{"compound": "Σ13(431)[-111] symmetric tilt GB in fcc Rh", "method": "RPBE", "remark": "not checked against measurements; the work of separation may be too high", "work of separation, W_sep [J/m²]": 2.93}